[r2SCAN meta-GGA] ZnPd₂SiO₅ (space group #17): formation energy = -1.60 eV/atom
[r²SCAN+rVV10] Cu₂MnHfS₄ (space group #15): formation energy = -1.03 eV/atom
[r2SCAN meta-GGA] SrTeF₆ (space group #14): formation energy = -3.00 eV/atom
[r2SCAN meta-GGA] Y₂PtZrO₆ (space group #12): formation energy = -3.14 eV/atom